At the GGA-PBEsol level, tetragonal ordered Cd₀.₄Zn₀.₆S₀.₈Se₀.₂ (I4̄m2) shows a bulk modulus of 69 GPa. At the HSE12 level, the (0001) hexagonal Pt₃Al₂ surface (P6₃/mmc) (thickness t = 6.5 Å) (remark: doubtful) shows a density of states within about 0.2 eV of the Fermi level of 0.265 states/eV per atom. According to OFR2, hexagonal CdLaPd (P6̄2m) has a density of states within about 0.4 eV of the Fermi level of 0.686 states/eV per atom. At the GGA-PBEsol level, the (001) tetragonal PtCu surface (I4₁/amd) (thickness t = 20.9 Å) shows a density of states within about 0.2 eV of the Fermi level of 1.013 states/eV per atom. According to HISS+SOC, the (100) surface of CaLa2Pt2 (P4/mbm) (11.9 Å film) has a calculated band gap of 0.00 eV. According to r²SCAN, orthorhombic CaZrO₃ (Cmcm) has a calculated band gap of 3.51 eV. At the PET-OMat-S (machine-learned potential) level, Hf2BiSb5 (Cm) shows a transverse speed of sound in a polycrystal of 1.684 km/s and an elastic Debye temperature of 190.2 K. According to r²SCAN, monoclinic Rb₂In₂As₂O (C2/m) has a shear modulus (Hill average) of 18.64 GPa, a Young's modulus (Hill average) of 46.14 GPa, a Poisson's ratio (Hill average) of 0.238, a longitudinal speed of sound in a polycrystal of 3.348 km/s, a transverse speed of sound in a polycrystal of 1.964 km/s and an elastic Debye temperature of 214.0 K.